Formula & Symmetry & System & Method & Remark & Result \\
\hline
SrSiO$_{3}$ & P$\bar{1}$ & chromium-for-silicon substitution (Cr$_{\mathrm{Si}}$) (site 3 of 3), substitution level 1/6 & PBEsol & doubtful & calculated widest DOS gap near the Fermi level E$_{F}$ 1.964 eV \\
YPdGe2 & C2/m & Ni substituting for Pd, 1 in 8 & MACE-MPA-0 (machine-learned potential) & - & substitutional energy 0.21 eV \\
CdS & R3m & (11$\bar{2}$0) slab, d$_{slab}$ = 4.1 Å & HSE06 & - & γ$_{surf}$ 0.32 J/m^2 \\
Ag2SeO4 & Fddd & (001) surface, 6.3 Å film & PBEsol & - & calculated electronic band gap 0.99 eV \\
YNiCuSi2 & I-4m2 & neutral Cu interstitial, 25-atom cell, from the pure elements & PBEsol & - & E$_{f}$ 2.88 eV \\
CaMgAgInSe$_{4}$ & I$\bar{4}$ & - & PET-MAD-S 1.6 (machine-learned potential) & - & mean atomic volume 29.2 Å3/atom \\
La$_{2}$PtAl$_{3}$ & R$\bar{3}$m & neutral nitrogen interstitial defect (N$_{\mathrm{i}}$), 24-atom supercell, elemental reference states & PET-MAD-S 1.6 (machine-learned potential) & - & E$_{f}$ -1.14 eV \\
V8N & P42/mnm & (100) surface, 4.3 Å film & HSE06 & - & calculated electronic band gap 0.00 eV \\
AgGaSe$_{2}$ & P$\bar{4}$m2 & aluminum-for-gallium substitution (Al$_{\mathrm{Ga}}$), substitution level 1/8 & PBEsol & - & calculated electronic gap between occupied and empty levels 0.000 eV \\
Mg$_{2}$Zn$_{4}$GeO$_{8}$ & I4/mmm & - & SCAN+rVV10 & - & mean atomic volume 10.0 Å3/atom \\
Au$_{12}$AgIn$_{3}$ & Amm2 & - & PBEsol & - & D(E) averaged from about 0.4 eV below to about 0.4 eV above E$_{F}$ 0.302 states/eV per atom \\
ordered GeS$_{0.125}$Se$_{0.375}$Te$_{0.5}$ & Pm & neutral sulfur on the germanium site (S$_{\mathrm{Ge}}$) (site 4 of 8), supercell size: 32 atoms & r2SCAN & - & calculated widest DOS gap near the Fermi level E$_{F}$ 0.239 eV; calculated electronic gap between occupied and empty levels 0.239 eV \\
YBiO$_{2}$I$_{2}$ & - & selenium-for-iodine substitution (Se$_{\mathrm{I}}$) (next to 1 Bi, 4 I, 4 O and 4 Y) in a sheet, substitution level 1/8 & r2SCAN & doubtful & maximum spin magnetic moment on a single atom 0.710 μB \\
Sc$_{3}$TiN$_{4}$ & Pm$\bar{3}$m & - & r2SCAN+rVV10 & - & D(E) averaged from about 0.4 eV below to about 0.4 eV above E$_{F}$ 0.168 states/eV per atom \\
SrMg$_{6}$Zn$_{4}$ & P$\bar{6}$m2 & calcium-for-magnesium substitution (Ca$_{\mathrm{Mg}}$) (12-fold site), substitution level 1/18 & r2SCAN & - & lattice parameter a 7.780 Å; c-axis length 4.533 Å; ⟨d$_{NN}$⟩ (dopant site, 12-fold coordination) 3.262 Å; volume change per atom 2.110 % \\
TiAg$_{2}$Al$_{9}$ & P4/mmm & - & PBEsol & - & D(E) averaged from about 0.4 eV below to about 0.4 eV above E$_{F}$ 0.417 states/eV per atom \\
Nb6SnPb & Pm-3 & - & PET-OMat-S (machine-learned potential) & - & transverse sound velocity v$_{t}$ of the polycrystalline aggregate 1.296 km s⁻¹; Debye temperature derived from elastic moduli 164.1 K \\
NiTe & R3m & - & r2SCAN+SOC & - & D(E) averaged from about 0.4 eV below to about 0.4 eV above E$_{F}$ 0.526 states/eV per atom \\
CsNaPo & P4/nmm & (100) surface, 8.0 Å film & TASK & - & VBM depth below vacuum 3.70 eV \\
L12 Ni3Sn & Pm-3m & Re substituting for Sn, 1 in 8 & HSE06 & doubtful: it includes the strain energy of another functional's geometry & substitutional energy 1.59 eV \\
YInAl$_{6}$N$_{8}$ & Pm & neutral nitrogen vacancy (V$_{\mathrm{N}}$) (site 2 of 8), 32-atom supercell, elemental reference states & optB86b-vdW & doubtful: it includes the strain energy of another functional's geometry & E$_{f}$ 5.46 eV \\
stannite Cu$_{2}$CdSnS$_{4}$ & I$\bar{4}$2m & ruthenium-for-tin substitution (Ru$_{\mathrm{Sn}}$), substitution level 1/4 & HSE06 & - & lattice parameter a 5.589 Å; c-axis length 10.78 Å; ⟨d$_{NN}$⟩ (dopant site, 4-fold coordination) 2.238 Å; volume change per atom -2.202 % \\
ordered Ta$_{0.5}$Nb$_{0.5}$C & R$\bar{3}$m & neutral tantalum on the niobium site (Ta$_{\mathrm{Nb}}$), 32-atom supercell, elemental reference states & r2SCAN & - & E$_{f}$ -0.05 eV \\
MgZn$_{5}$S$_{5}$Te & P3m1 & neutral zinc on the magnesium site (Zn$_{\mathrm{Mg}}$), 48-atom supercell, elemental reference states & AM05 & doubtful: it includes the strain energy of another functional's geometry & E$_{f}$ 1.13 eV \\
SrLa$_{2}$Ag & P4mm & neutral lanthanum vacancy (V$_{\mathrm{La}}$) (next to 4 Ag, 8 La and 1 Sr), supercell size: 32 atoms & PBEsol+D3(BJ) & - & D(E) averaged from about 0.4 eV below to about 0.4 eV above E$_{F}$ 1.234 states/eV per atom \\
FeCo3Ge & Cmcm & (001) surface, 4.0 Å film & optB88-vdW & doubtful & DOS spin polarization near E$_{F}$ -54.03 % \\
YSc$_{2}$Pd$_{3}$ & P4/mmm & (110) slab, d$_{slab}$ = 9.4 Å & BEEF-vdW & doubtful: it includes the strain energy of another functional's geometry & γ$_{surf}$ 1.11 J/m^2 \\
ZrAlNb$_{2}$C$_{3}$ & Cm & - & RPA@r2SCAN & - & mixing energy relative to Zr$_{2}$Nb$_{2}$C$_{3}$ and Al$_{2}$Nb$_{2}$C$_{3}$ in the C2/m structure 39.53 meV/atom \\
HfNiGe & F$\bar{4}$3m & neutral nickel self-interstitial (Ni$_{\mathrm{i}}$), 24-atom supercell, elemental reference states & SCAN+rVV10 & doubtful: it includes the strain energy of another functional's geometry & E$_{f}$ 0.82 eV \\
FeAlO4 & I41md & neutral Fe-on-Al antisite, 36-atom cell & r2SCAN-L & not the ground state & total magnetization of the cell 19 μB; maximum spin magnetic moment on a single atom 2.022 μB \\
Pd$_{3}$Te$_{2}$ & Cmcm & platinum-for-palladium substitution (Pt$_{\mathrm{Pd}}$) (9-fold site), Pt doping level: 8.33% & AM05 & - & D(E) averaged from about 0.4 eV below to about 0.4 eV above E$_{F}$ 0.556 states/eV per atom \\
BaIrO3 & C2/c & - & optPBE-vdW & doubtful: it includes the strain energy of another functional's geometry & formation energy -1.80 eV per atom \\